Computed values

O9 P2 Sr2 Te1 [P-1, No. 2]
functional: r²SCAN
highest phonon frequency: 1189 cm-1
highest longitudinal phonon frequency at gamma: 1179 cm-1
mean phonon frequency: 432 cm-1
Debye temperature of the mean phonon frequency: 830 K
widest phonon gap: 168 cm-1
zero point energy: 80.4 meV/atom

yttrium fluorosulfide (YSF) [R-3m, No. 166]
functional: r²SCAN
highest phonon frequency: 486 cm-1
mean phonon frequency: 225 cm-1
Debye temperature of the mean phonon frequency: 432 K
widest phonon gap: 0 cm-1
zero point energy: 41.9 meV/atom
isochoric specific heat at 298 K: 0.478 J/(g K)

Bi1 C4 N4 Rb1 S4 [P2<sub>1</sub>2<sub>1</sub>2, No. 18]
functional: r²SCAN
highest phonon frequency: 2107 cm-1
highest longitudinal phonon frequency at gamma: 2107 cm-1
mean phonon frequency: 448 cm-1
Debye temperature of the mean phonon frequency: 859 K
widest phonon gap: 1146 cm-1
zero point energy: 83.3 meV/atom

La<sub>2</sub>ZnCoO<sub>6</sub> (lanthanum zinc cobalt oxide) [R-3, No. 148]
functional: r2SCAN+U
highest phonon frequency: 679 cm-1
mean phonon frequency: 310 cm-1
Debye temperature of the mean phonon frequency: 595 K
widest phonon gap: 18 cm-1
zero point energy: 57.7 meV/atom
isochoric specific heat at 298 K: 0.405 J/(g K)

copper selenate (CuSeO<sub>4</sub>) [P-1, No. 2]
functional: r²SCAN
highest phonon frequency: 914 cm-1
highest longitudinal phonon frequency at gamma: 908 cm-1
mean phonon frequency: 394 cm-1
Debye temperature of the mean phonon frequency: 756 K
widest phonon gap: 258 cm-1
zero point energy: 73.3 meV/atom

Cd3ZnO4 [P-43m]
functional: r²SCAN
remark: may be too low, without LO-TO splitting
highest phonon frequency: 509 cm-1

Nd<sub>2</sub>Tc<sub>2</sub>O<sub>7</sub> (neodymium technetium oxide) [Fd-3m, No. 227]
functional: r²SCAN
highest phonon frequency: 721 cm-1
mean phonon frequency: 337 cm-1
Debye temperature of the mean phonon frequency: 646 K
widest phonon gap: 49 cm-1
zero point energy: 62.6 meV/atom
isochoric specific heat at 298 K: 0.361 J/(g K)

Sr2AgF6 [Cmce]
functional: r²SCAN
highest phonon frequency: 481 cm-1
highest longitudinal phonon frequency at gamma: 477 cm-1
mean phonon frequency: 218 cm-1
Debye temperature of the mean phonon frequency: 418 K
widest phonon gap: 33 cm-1
zero point energy: 40.5 meV/atom

Fe1 Ge1 Mg1 O4 [Imma, No. 74]
functional: r2SCAN+U
highest phonon frequency: 782 cm-1
highest longitudinal phonon frequency at gamma: 771 cm-1
mean phonon frequency: 389 cm-1
Debye temperature of the mean phonon frequency: 745 K
widest phonon gap: 116 cm-1
zero point energy: 72.3 meV/atom

Se4 Si1 Zn2 [I-42m, No. 121]
functional: r²SCAN
highest phonon frequency: 444 cm-1
highest longitudinal phonon frequency at gamma: 440 cm-1
mean phonon frequency: 182 cm-1
Debye temperature of the mean phonon frequency: 348 K
widest phonon gap: 135 cm-1
zero point energy: 33.8 meV/atom

Na-Ba-Bi compound NaBaBi [P-62m, No. 189]
functional: r2SCAN+rVV10
highest phonon frequency: 175 cm-1
mean phonon frequency: 93 cm-1
Debye temperature of the mean phonon frequency: 178 K
widest phonon gap: 13 cm-1
zero point energy: 17.3 meV/atom
isochoric specific heat at 298 K: 0.199 J/(g K)

In2 S3 Se1 Zn1 [P1, No. 1]
functional: r2SCAN+rVV10
highest phonon frequency: 347 cm-1
highest longitudinal phonon frequency at gamma: 347 cm-1
mean phonon frequency: 186 cm-1
Debye temperature of the mean phonon frequency: 358 K
widest phonon gap: 38 cm-1
zero point energy: 34.7 meV/atom